Simulation summary

zinc-blende iron mononitride (F-43m) by PBEsol+DMFT → maximum long-time d-shell magnetic moment in the paramagnetic phase 0.293 Bohr magnetons, instantaneous d-shell moment (maximum over sites) 1.824 Bohr magnetons, effective mass enhancement 1.420
NbRhCoGa(110) slab (F-43m), 8.6 Å thick film by PBEsol+DMFT → maximum long-time d-shell magnetic moment in the paramagnetic phase 0.531 Bohr magnetons, instantaneous d-shell moment (maximum over sites) 1.733 Bohr magnetons, effective mass enhancement 1.438
ZrVSe4 (P2/m), substitutional As impurity at the Se site (As_{Se}) (next to 1 V and 2 Zr), As doping level: 6.25% by PBEsol+DMFT → maximum long-time d-shell magnetic moment in the paramagnetic phase 1.191 Bohr magnetons, instantaneous d-shell moment (maximum over sites) 2.082 Bohr magnetons
TiMnCu4Ga2 (P4/mmm) by PBEsol+DMFT → maximum long-time d-shell magnetic moment in the paramagnetic phase 3.498 Bohr magnetons, instantaneous d-shell moment (maximum over sites) 3.638 Bohr magnetons
YCo2Si2 (I4/mmm) by PBEsol+DMFT → maximum long-time d-shell magnetic moment in the paramagnetic phase 0.143 Bohr magnetons, instantaneous d-shell moment (maximum over sites) 1.374 Bohr magnetons
FeBi2 (I4/mcm) by PBEsol+DMFT → maximum long-time d-shell magnetic moment in the paramagnetic phase 2.104 Bohr magnetons, instantaneous d-shell moment (maximum over sites) 2.458 Bohr magnetons
A15 Cr3Ge by PBEsol+DMFT → maximum long-time d-shell magnetic moment in the paramagnetic phase 0.193 Bohr magnetons, instantaneous d-shell moment (maximum over sites) 1.960 Bohr magnetons
MnFe2Ni (I4/mmm), neutral Ni vacancy (V_{Ni}), 36-site supercell by PBEsol+DMFT → maximum long-time d-shell magnetic moment in the paramagnetic phase 2.114 Bohr magnetons, instantaneous d-shell moment (maximum over sites) 2.810 Bohr magnetons
CuS2C2O6F6 (P-1) by PBEsol+DMFT → maximum long-time d-shell magnetic moment in the paramagnetic phase 0.955 Bohr magnetons, instantaneous d-shell moment (maximum over sites) 0.984 Bohr magnetons
1T-titanium ditelluride (P-3m1) by PBEsol+DMFT → maximum long-time d-shell magnetic moment in the paramagnetic phase 0.107 Bohr magnetons, instantaneous d-shell moment (maximum over sites) 1.545 Bohr magnetons, effective mass enhancement 1.153
RbCrS2O8 (P-3), substitutional P impurity at the O site (P_{O}) (4-fold site), on 1 of 24 sublattice sites by PBEsol+DMFT → maximum long-time d-shell magnetic moment in the paramagnetic phase 2.949 Bohr magnetons, instantaneous d-shell moment (maximum over sites) 3.079 Bohr magnetons
FeAl6Si2 (P-62m) by PBEsol+DMFT → maximum long-time d-shell magnetic moment in the paramagnetic phase 0.227 Bohr magnetons, instantaneous d-shell moment (maximum over sites) 1.610 Bohr magnetons, effective mass enhancement 1.167
ZrNiGe(10-10) slab (P63mc), 3.5 Å thick film by PBEsol+DMFT → maximum long-time d-shell magnetic moment in the paramagnetic phase 0.186 Bohr magnetons, instantaneous d-shell moment (maximum over sites) 1.016 Bohr magnetons, effective mass enhancement 1.261
Mg4Co (I4/m) by PBEsol+DMFT → maximum long-time d-shell magnetic moment in the paramagnetic phase 0.255 Bohr magnetons, instantaneous d-shell moment (maximum over sites) 1.285 Bohr magnetons
TiVN (P4/nmm) by PBEsol+DMFT → maximum long-time d-shell magnetic moment in the paramagnetic phase 0.164 Bohr magnetons, instantaneous d-shell moment (maximum over sites) 1.855 Bohr magnetons, effective mass enhancement 1.255
Cr4SnSe8 (R-3m), neutral Cr vacancy (V_{Cr}) (site 1 of 2), 26-site supercell by PBEsol+DMFT → maximum long-time d-shell magnetic moment in the paramagnetic phase 3.147 Bohr magnetons, instantaneous d-shell moment (maximum over sites) 3.392 Bohr magnetons
ZrVO4 (C2/m), neutral interstitial Ar atom (Ar_{i}), 36-site supercell by PBEsol+DMFT → maximum long-time d-shell magnetic moment in the paramagnetic phase 1.002 Bohr magnetons, instantaneous d-shell moment (maximum over sites) 1.568 Bohr magnetons
ilmenite cadmium metastannate (R-3), substitutional Mn impurity at the Sn site (Mn_{Sn}), on 1 of 8 sublattice sites by PBEsol+DMFT → maximum long-time d-shell magnetic moment in the paramagnetic phase 3.000 Bohr magnetons, instantaneous d-shell moment (maximum over sites) 3.199 Bohr magnetons
Sc3CoIn2 (P4/mmm) by PBEsol+DMFT → maximum long-time d-shell magnetic moment in the paramagnetic phase 0.602 Bohr magnetons, instantaneous d-shell moment (maximum over sites) 1.512 Bohr magnetons
RuNiSi (Pnma) by PBEsol+DMFT → maximum long-time d-shell magnetic moment in the paramagnetic phase 0.171 Bohr magnetons, instantaneous d-shell moment (maximum over sites) 1.469 Bohr magnetons, effective mass enhancement 1.272
Rh2In3, film, in (0001) orientation,, ≈11 Å thick, In → Al substitution at the outermost In sites by PBEsol+DMFT → maximum long-time d-shell magnetic moment in the paramagnetic phase 0.042 Bohr magnetons, instantaneous d-shell moment (maximum over sites) 1.117 Bohr magnetons, effective mass enhancement 1.063
Sc3Ru3BP2 (P-62m), substitutional Cu impurity at the Ru site (Cu_{Ru}), Cu doping level: 16.7% by PBEsol+DMFT → maximum long-time d-shell magnetic moment in the paramagnetic phase 0.117 Bohr magnetons, instantaneous d-shell moment (maximum over sites) 1.482 Bohr magnetons
Fe2Ir4GaAl (P4/mmm), neutral Fe on the Al site (Fe_{Al}), 32-site supercell by PBEsol+DMFT → maximum long-time d-shell magnetic moment in the paramagnetic phase 2.887 Bohr magnetons, instantaneous d-shell moment (maximum over sites) 3.033 Bohr magnetons
rutile molybdenum dioxide (P42/mnm) by PBEsol+DMFT → maximum long-time d-shell magnetic moment in the paramagnetic phase 1.637 Bohr magnetons, instantaneous d-shell moment (maximum over sites) 2.125 Bohr magnetons